compound  space group  case  method  D(E) averaged from about 0.2 eV below to about 0.2 eV above EF [states/eV per atom]
tetragonal AgLa₂Sr(110) slab  P4mm  10.6 Å film  r2SCAN+D3(BJ)-ATM+SOC  1.081